Within DFT-PBEsol, CuAl2 in I4/mcm (C16 structure, in tension along [100], other stresses relaxed) (remark: not checked against measurements) is found to have an engineering strain corresponding to the ideal tensile strength of 11.2 %.

Within DFT-r2SCAN, HfC in #225 (under [110] uniaxial tensile stress) (remark: not checked against measurements; in r2SCAN an instability sets in before the peak) is found to have an engineering strain corresponding to the ideal tensile strength of 27.5 %.